With r2SCAN+rVV10, we obtain for Na3VO4 (sodium vanadium oxide) (R3m) a volume of 12.3 Å³/atom.

With PBE, we obtain for Cu4TiS4 (copper titanium sulfide) (I-42m) a volume of 17.6 Å³/atom.

With r2SCAN, we obtain for NaLi2BiO4 (sodium lithium bismuth oxide) (P2/c) a volume of 13.1 Å³/atom.

With r2SCAN+U, we obtain for K5Co2F12 (potassium cobalt fluoride) (P-1) a volume of 15.4 Å³/atom.

With r2SCAN, we obtain for KFeO3 (potassium iron oxide) (R-3) a volume of 13.0 Å³/atom.

With r2SCAN, we obtain for LuCmO3 (Cm) a volume of 14.1 Å³/atom.

With r2SCAN+U, we obtain for CdMn4O5 (cadmium manganese oxide) (I4/m) a volume of 11.4 Å³/atom.

Calculations on La2TeI2 (P-3m1) with r2SCAN+rVV10 yield a volume of 38.7 Å³/atom.